Computed values

According to HSE06-D3(BJ)//r2SCAN+rVV10, the etch step (*Ge)3GeBr + Br2(g) → (*Ge)2GeBr2 + *GeBr (Br2 breaking the Ge-Ge back bond) on Ge(111), with one H on each top Ge atom (1.25 nm² cell) (remark: not checked against measurements; a ligand bridges two atoms, which the equation doesn't show; other bonds change too) has a reaction energy referenced to the separated reactants of 0.28 eV.